First-principles data

Calculations on Pca2₁ HfO2 with 6.25% Ca on cation sites, compensated by vacancies on 3.12% of O sites (coherent with the (111) plane of the polar phase at 0% biaxial strain, in its own most stable orientation, one SQS supercell (Hf30Ca2O62)) with r2SCAN+rVV10 (remark: not checked against measurements) yield a shortest edge length of the pseudo-cubic unit cell of 5.023 Å, a length of the middle pseudocubic axis of 5.088 Å and a longest cell edge in the pseudocubic setting of 5.238 Å.
With r2SCAN, we obtain for Pca2₁ HfO2 with 12.5% Gd on cation sites, compensated by vacancies on 3.12% of O sites (coherent with the (111) plane of the polar phase at -2% biaxial strain, in its own most stable orientation, one SQS supercell (Hf28Gd4O62)) (remark: not checked against measurements) a shortest edge length of the pseudo-cubic unit cell of 5.067 Å, a length of the middle pseudocubic axis of 5.105 Å and a longest cell edge in the pseudocubic setting of 5.224 Å.
With r2SCAN+rVV10, we obtain for tetragonal P42/nmc ZrO2 with Al and V substituting 3.12% and 3.12% of the cations, respectively (relaxed lattice parameters and positions (zero stress), one Zr30AlVO64 SQS, no configurational averaging) (remark: not checked against measurements) a shortest edge length of the pseudo-cubic unit cell of 5.070 Å, a length of the middle pseudocubic axis of 5.074 Å and a longest cell edge in the pseudocubic setting of 5.201 Å.
Calculations on Be-substituted Pbca Hf0.5Zr0.5O2 (antipolar orthorhombic), Be/(all cations) = 3.12%, compensating O vacancy site fraction = 1.56% (coherent with the (111) plane of the polar phase at -2% biaxial strain, in its own most stable orientation, one SQS supercell (Zr16Hf15BeO63)) with r2SCAN+rVV10 (remark: not checked against measurements) yield a shortest edge length of the pseudo-cubic unit cell of 4.985 Å, a length of the middle pseudocubic axis of 5.049 Å and a longest cell edge in the pseudocubic setting of 5.203 Å.
Calculations on Tm-substituted Pbca HfO2 (antipolar orthorhombic), Tm/(all cations) = 6.25%, compensating O vacancy site fraction = 1.56% (relaxed lattice parameters and positions (zero stress), one Hf30Tm2O63 SQS, no configurational averaging) with r2SCAN+rVV10 (remark: not checked against measurements) yield a shortest edge length of the pseudo-cubic unit cell of 5.019 Å, a length of the middle pseudocubic axis of 5.064 Å and a longest cell edge in the pseudocubic setting of 5.232 Å.
Calculations on centrosymmetric orthorhombic (Pbcn) HfO2 with Tb dopants on 6.25% of the metal sites and dopant-compensating vacancies on 1.56% of the O sites (relaxed lattice parameters and positions (zero stress), one Hf30Tb2O63 SQS, no configurational averaging) with PBEsol (remark: not checked against measurements) yield a shortest edge length of the pseudo-cubic unit cell of 4.960 Å, a length of the middle pseudocubic axis of 5.200 Å and a longest cell edge in the pseudocubic setting of 5.658 Å.
With PBEsol, we obtain for tin-doped ZrO2, antipolar orthorhombic phase (Pbca), dopant concentration 6.25% of cation sites (coherent with the (111) plane of the polar phase at -2% biaxial strain, in its own most stable orientation, one SQS supercell (Zr30Sn2O64)) (remark: not checked against measurements) a shortest edge length of the pseudo-cubic unit cell of 4.992 Å, a length of the middle pseudocubic axis of 5.039 Å and a longest cell edge in the pseudocubic setting of 5.212 Å.
Calculations on Pca2₁ Hf0.5Zr0.5O2 with 3.12% Ba on cation sites, compensated by vacancies on 1.56% of O sites (coherent with the (001) plane of the polar phase at +2% biaxial strain, in its own most stable orientation, one SQS supercell (Zr16Hf15BaO63)) with LDA (remark: not checked against measurements) yield a shortest edge length of the pseudo-cubic unit cell of 4.938 Å, a length of the middle pseudocubic axis of 5.099 Å and a longest cell edge in the pseudocubic setting of 5.321 Å.
With PBEsol, we obtain for vacancy-compensated Sc-doped HfO2 (monoclinic, P21/c) with 12.5% Sc on cation sites and 3.12% vacancies on O sites (coherent with the (001) plane of the polar phase at 0% biaxial strain, in its own most stable orientation, one SQS supercell (Hf28Sc4O62)) (remark: not checked against measurements) a shortest edge length of the pseudo-cubic unit cell of 5.027 Å, a length of the middle pseudocubic axis of 5.202 Å and a longest cell edge in the pseudocubic setting of 5.269 Å.
Calculations on Pca2₁ Hf0.5Zr0.5O2 with 12.5% Gd on cation sites, compensated by vacancies on 3.12% of O sites (coherent with the (111) plane of the polar phase at +2% biaxial strain, in its own most stable orientation, one SQS supercell (Hf14Zr14Gd4O62)) with PBEsol (remark: not checked against measurements; the best-oriented polar phase is strongly distorted) yield a shortest edge length of the pseudo-cubic unit cell of 5.126 Å, a length of the middle pseudocubic axis of 5.153 Å and a longest cell edge in the pseudocubic setting of 5.279 Å.
Calculations on Pca2₁ HfO2 with 6.25% Gd on cation sites, compensated by vacancies on 1.56% of O sites (coherent with the (001) plane of the polar phase at +1% biaxial strain, in its own most stable orientation, one SQS supercell (Hf30Gd2O63)) with r2SCAN+rVV10 (remark: not checked against measurements) yield a shortest edge length of the pseudo-cubic unit cell of 5.014 Å, a length of the middle pseudocubic axis of 5.087 Å and a longest cell edge in the pseudocubic setting of 5.303 Å.
With PBEsol, we obtain for antipolar orthorhombic (Pbca) Hf0.5Zr0.5O2 with Zn on 3.12% of the cation sites and compensating vacancies on 1.56% of the O sites (clamped to the polar phase's (001) plane at 0% biaxial strain, in its own lowest orientation, one quasi-random Zr16Hf15ZnO63 cell) (remark: not checked against measurements) a shortest edge length of the pseudo-cubic unit cell of 5.033 Å, a length of the middle pseudocubic axis of 5.057 Å and a longest cell edge in the pseudocubic setting of 5.236 Å.
Calculations on monoclinic (P21/c) Hf0.5Zr0.5O2 with Gd on 6.25% and Ti on 3.12% of cation sites and compensating vacancies on 1.56% of O sites (relaxed lattice parameters and positions (zero stress), one Zr15Hf14Gd2TiO63 SQS, no configurational averaging) with HSE06 (remark: not checked against measurements) yield a shortest edge length of the pseudo-cubic unit cell of 5.170 Å, a length of the middle pseudocubic axis of 5.199 Å and a longest cell edge in the pseudocubic setting of 5.320 Å.
Calculations on Lu-doped tetragonal (P42/nmc) HfO2 with Lu on 6.25% of cation sites and compensating vacancies on 1.56% of O sites (coherent with the (001) plane of the polar phase at -2% biaxial strain, in its own most stable orientation, one SQS supercell (Hf30Lu2O63)) with r2SCAN (remark: not checked against measurements) yield a shortest edge length of the pseudo-cubic unit cell of 4.940 Å, a length of the middle pseudocubic axis of 5.118 Å and a longest cell edge in the pseudocubic setting of 5.149 Å.
With PBEsol, we obtain for Pca2₁ ZrO2 with 3.12% Be on cation sites, compensated by vacancies on 1.56% of O sites (coherent with the (001) plane of the polar phase at -2% biaxial strain, in its own most stable orientation, one SQS supercell (Zr31BeO63)) (remark: not checked against measurements) a shortest edge length of the pseudo-cubic unit cell of 4.967 Å, a length of the middle pseudocubic axis of 5.148 Å and a longest cell edge in the pseudocubic setting of 5.253 Å.
With r2SCAN, we obtain for tetragonal P42/nmc ZrO2 with Ca and Mo substituting 6.25% and 6.25% of the cations, respectively (relaxed lattice parameters and positions (zero stress), one Zr28Ca2Mo2O64 SQS, no configurational averaging) (remark: not checked against measurements) a shortest edge length of the pseudo-cubic unit cell of 5.108 Å, a length of the middle pseudocubic axis of 5.139 Å and a longest cell edge in the pseudocubic setting of 5.221 Å.
Calculations on monoclinic (P21/c) HfO2 with Sr on 6.25% of the cation sites and W on 6.25% of the cation sites (stress-free, one quasi-random Hf28Sr2W2O64 cell) with r2SCAN+rVV10 (remark: not checked against measurements) yield a shortest edge length of the pseudo-cubic unit cell of 5.116 Å, a length of the middle pseudocubic axis of 5.214 Å and a longest cell edge in the pseudocubic setting of 5.265 Å.
Calculations on Pca2₁ ZrO2 with 12.5% Y on cation sites, compensated by vacancies on 3.12% of O sites (coherent with the (111) plane of the polar phase at 0% biaxial strain, in its own most stable orientation, one SQS supercell (Zr28Y4O62)) with LDA (remark: not checked against measurements) yield a shortest edge length of the pseudo-cubic unit cell of 5.061 Å, a length of the middle pseudocubic axis of 5.108 Å and a longest cell edge in the pseudocubic setting of 5.217 Å.
With LDA, we obtain for Y/W co-substituted Hf0.5Zr0.5O2 (monoclinic, P21/c) with cation fractions of 6.25% and 3.12%, respectively (relaxed lattice parameters and positions (zero stress), one Zr15Hf14Y2WO64 SQS, no configurational averaging) (remark: not checked against measurements) a shortest edge length of the pseudo-cubic unit cell of 5.080 Å, a length of the middle pseudocubic axis of 5.173 Å and a longest cell edge in the pseudocubic setting of 5.234 Å.